DFT (r2SCAN) gives interstitial C at the metastable form of the coincidence interface of Al-terminated θ-CuAl2(001) with Ta-terminated WC-type TaN(0001) (ground-state interstitial site, one solute per 1.08 nm² of interface, 3:15 surface-cell match, rotation angle 15°, TaN under 0.1% and -3.7% in-plane strain) (remark: not checked against measurements; an idealized interface, with no sites tried inside the TaN; the clean interface may be only metastable) a segregation energy, E_seg, with the solute at an interstitial site in bulk CuAl2 as reference (negative for attraction) of -0.48 eV.